First-principles data

| Compound | System | Method | Remark | Initial-state ΔBE(In 1s) vs. the In mean in the defect-free film [eV] | In 1s BE shift (initial state only, same atom, defective minus pristine) [eV] |
|---|---|---|---|---|---|
| InGaZnO₄ in a low-density amorphous state at 5.53 g/cm³ | In atom (bonded to 5 O; 3.12 Å from the defect) at interstitial H (charge +1; as a hydroxyl; nearest metals In at 2.6 Å, In at 2.6 Å, Ga at 2.8 Å, Zn at 3.1 Å and In at 3.1 Å) | r2SCAN | not checked against measurements; a learned potential made the glass; includes a lasting rearrangement of the glass; without the cell's charged background, about 0.2 eV higher per unit of positive charge; with the core hole its sign may differ | -0.33 | 0.01 |